According to DFT-r2SCAN, H migration by the interstitial mechanism in Ta (space group P42/mnm) (remark: this method missed its lab check on activation energies) has a migration energy E$_{m}$ along [001] excluding zero-point energy of 0.49 eV and an E$_{m}$ along [001] (with ZPE) of 0.47 eV.
At the RPBE on rescaled r²SCAN geometries level, diffusion of interstitial helium in tetragonal ruthenium oxide (space group P4$_{2}$/mnm) (remark: not checked against measurements; run without spin, though r2SCAN would give the crystal moments) shows a migration energy E$_{m}$ along [001] excluding zero-point energy of 0.05 eV and a diffusion barrier along [001] with r2SCAN zero-point correction of 0.04 eV.
According to RPBE on rescaled r²SCAN geometries, diffusion of interstitial helium in hexagonal vanadium disilicide (space group P6$_{2}$22) (remark: not checked against measurements; reaching this path from the most stable site may cost more) has a migration energy E$_{m}$ along [001] excluding zero-point energy of 0.08 eV and a diffusion barrier along [001] with r2SCAN zero-point correction of 0.06 eV.
At the RPBE on rescaled r²SCAN geometries level, diffusion of interstitial boron in orthorhombic molybdenum hemicarbide (space group Pbcn) (remark: not checked against measurements) shows a migration energy E$_{m}$ along [001] excluding zero-point energy of 2.14 eV and a diffusion barrier along [001] with r2SCAN zero-point correction of 2.10 eV.